Calculated properties

At the PBEsol+D3 level, neutral V(Te) (next to 3 Cd and 1 Zn) in Cd2SnZn2Te5 in Cm (30-atom supercell, referenced to the pure elements) (remark: doubtful: it includes the strain energy of another functional's geometry) shows a formation energy of 2.88 eV.
At the HSE level, the (110) facet of La4AgAl in P4/mmm (film 8.2 angstroms in thickness) shows a calculated band gap of 0.00 eV.
At the HSE level, the (001) facet of HgPb2Br4 in C2/m (film 21.7 angstroms in thickness) shows a calculated band gap of 2.57 eV.
According to r²SCAN, Sn(Ta) (site 2 of 3) in Ta6Mo in I4/mmm (1 out of 30) has a lattice constant a of 3.269 Å, a lattice constant c of 23.23 Å, a mean distance from the doped site to its 8 nearest neighbours of 2.936 Å and a change in volume per atom of 0.530 %.
According to r²SCAN, the (11-20) surface of CoPt2Cu2 in R3m (6.7 Å film) has a density of states within about 0.2 eV of the Fermi level of 0.574 states/eV per atom, a spin polarisation near the Fermi level of -32.36 % and a largest spin moment on one atom of 2.152 μB.
According to SCAN+rVV10, LuTeH in P-6m2 (remark: doubtful: it includes the strain energy of another functional's geometry) has a formation energy of -1.15 eV/atom.
According to r²SCAN+SOC, the (101) facet of W3RuIr2 in P4/mmm (film 8.0 angstroms in thickness) has a density of states within about 0.2 eV of the Fermi level of 0.896 states/eV per atom.
At the HSE level, LiSrBi in Pnma shows a volume of 28.9 Å³/atom.